DD-PBE0 run on interstitial H in amorphous InGaZnO4, mean over sites (remark: a learned potential made the glass; not checked against measurements) finished: smallest single-jump barrier for the proton to move to another O, charge +1 = 0.70 eV
DFT-PBEsol run on tetragonal (P42/nmc) ZrO2 with Al on 12.5% of the cation sites and Ta on 12.5% of the cation sites, stress-free, one quasi-random Zr24Al4Ta4O64 cell (remark: the same calculation in r2SCAN+rVV10 missed its lab check; the tetragonal cell is distorted, and is tetragonal only on average; the cell is held, and may deform if free) finished: mean static dielectric constant at fixed strain = 50.5, minimum principal value of the static relative permittivity tensor at fixed strain = 21.0, middle principal static relative permittivity at fixed strain = 61.1, largest principal static dielectric constant at fixed strain = 69.5
scalar-relativistic r²SCAN run on an isolated pair of neutral P and Co atoms, lowest electronic state found, spin-unrestricted finished: N_α − N_β at R = 0.5 Å = 0.00, N_α − N_β at R = 0.6 Å = 0.00, N_α − N_β at R = 0.7 Å = 2, N_α − N_β at R = 0.8 Å = 2, N_α − N_β at R = 0.9 Å = 2, N_α − N_β at R = 1 Å = 2
DFT (LDA) run on rutile TiO2 with 2 Al_Ti and 1 V_O per 16-f.u. cell, lowest arrangement found, (001) film at +2% biaxial strain, space group Cm (remark: not checked against measurements; the rutile cell can't hold a distortion that may lower it) finished: calculated band-gap energy = 1.95 eV
RPBE run on Ta at the Σ11 [1-10] symmetric tilt grain boundary with (113) boundary plane in fcc Rh, 1.19 solute atoms per nm² (remark: the same calculation in r2SCAN missed its lab check; the solute's site lies off the boundary plane) finished: ΔE_seg of the lowest-energy segregation site vs. the most stable bulk Rh site (negative = favourable) = -0.02 eV
r²SCAN+rVV10 run on clean Si(111)-2×2 with adatoms, reaction P2(g) → P2* (adsorption of a growth species), 1.54 nm² cell (remark: not checked against measurements; a bond of the slab itself opens; includes a rearrangement of the surface) finished: adsorption energy (negative values indicate binding) = -3.14 eV
PBEsol on rescaled r²SCAN geometries run on RhAl [Pm-3m], free-standing 1.05 nm thick (110) film, 5 atomic layers, with 8 F atoms/nm² adsorbed in an ordered layer on the top face finished: electronic density of states D(E_F) per atom of the conducting material = 0.350 states/(eV atom)
r²SCAN+rVV10 run on free-standing monolayer 1T-PtS2 (remark: such values missed their lab check) finished: valence-band-maximum energy with respect to the vacuum level = -6.68 eV
scalar-relativistic MP2 run on isolated neutral Se–Pt diatomic system, lowest electronic state found, head-on collision, by centre-of-mass energy (remark: not checked against measurements; lacks spin-orbit coupling, which matters here) finished: distance of closest approach at 1 eV = 1.721 Å, distance of closest approach at 3 eV = 1.672 Å, distance of closest approach at 10 eV = 1.556 Å, distance of closest approach at 30 eV = 1.386 Å, distance of closest approach at 100 eV = 1.154 Å
DD-r²SCAN run on alpha-alumina [R-3c, #167], oxygen interstitial (O_i), net spin 0 μB at charge 0 and 1 μB at charge -1 (remark: a lower electronic state was found; one charge is never the lowest (negative U); such values missed their lab check) finished: ΔE_rel at q = 0, initial geometry q = -1 = 3.42 eV, Huang–Rhys S of the final charge state 0 after a vertical transition at the geometry of charge state -1 = 52, 1D effective phonon energy ħΩ, charge 0, 0/-1 CCD = 62 meV, 1D effective phonon energy ħΩ, charge -1, 0/-1 CCD = 66 meV, PL FWHM (0 K, hole capture, initial charge -1) = 0.91 eV
r²SCAN+rVV10 run on methylated amorphous SiO2 with 2.8 Si-CH3/nm² and 1.4 OH/nm² (model of SiOCH), reaction O-H* + Ru(acac)3 → O-Ru(acac)2* + Hacac (Ru(acac)3 = tris(acetylacetonato)ruthenium) at a full inhibitor layer of (dimethylamino)trimethylsilane (bound by SiMe3(NMe2) + H* → SiC3H9* + C2H7N; 0.7 per nm²), 1.45 nm² cell (remark: not checked against measurements; an unconfirmed saddle; one patch of a glass that a learned potential made; the slab may have a lower form) finished: energy of the transition state with respect to the separated reactants = 0.69 eV
one-shot HSE06 on r²SCAN+rVV10 orbitals and geometries run on a free-standing (100) film of 6 cation layers cut from monoclinic (P21/c) ZrO2, bare (remark: this method missed its lab check; the k-mesh can miss a band edge) finished: mean bulk-based ionization potential (IP) of the top and bottom surfaces = 8.51 eV
DFT-r2SCAN run on gallium interstitial in hydrogenated silicon nitride glass (SiN:H), 20 at.% hydrogen, charge +1, mean over cells (remark: the glass is a bond-switching model; the guest binds to a flaw of the glass in some cells) finished: Bader charge of Ga in the initial-state minimum before the hop = 1.01 e, total spin magnetic moment at the initial NEB endpoint = 0 μB, distance between Ga and the closest neighboring atom in the initial configuration for migration = 1.73 Å, strain energy of the glass in the initial state of migration = 3.60 eV
r²SCAN-D4//PBE0-D3(BJ) run on the gas-phase reaction AsH2(iPr) → AsH2 + iPr finished: bond dissociation enthalpy at 298 K = 218.6 kJ/mol
ωB97M-V//ωB97X-D3(BJ) run on gas-phase dissociation of the weakly bound complex GaH2(OH2)⁻ into GaH(OH2) and H⁻ (remark: not checked against measurements) finished: energy change on dissociation at 0 K = 2.30 eV
r²SCAN+rVV10//rev-vdW-DF2 run on an adlayer of atomic O on Ru(10-11), 0.93 nm² cell (remark: the surface itself rearranges; at best metastable in rev-vdW-DF2; a forced packing, past saturation; may be far too high, as forms that rebuild the surface were set aside) finished: adsorbate formation energy averaged over the layer, 17.3 nm⁻², with the chemical potential set by O2(g) = -1.86 eV